DFT results

With ωB97M(2) with measured sublimation enthalpies, we obtain for the reaction Ni(acac)2(g) + SiH(CH3)3(g) → Ni(s) + SiH3OC(CH3)(CHC(CH3)(O))(g) + 7/2 C2H4(g) + CO2(g) (acac: acetylacetonate) (remark: the same calculation in ωB97M-V missed its lab check) a change in enthalpy on reaction, ΔH, at 298 K of 3.67 eV.

With ωB97M-V with measured sublimation enthalpies and rev-vdW-DF2's formation energy of the solid, we obtain for the reaction 5 TiCpCl3(g) + 23 SiH4(g) → Ti5Si3(s) + 5 cyclo[CH(SiH3)CHCHCHCH](g) + 15 SiH3Cl(g) + 16 H2(g) (remark: this method missed its lab check) a change in enthalpy on reaction, ΔH, at 298 K of 1.41 eV.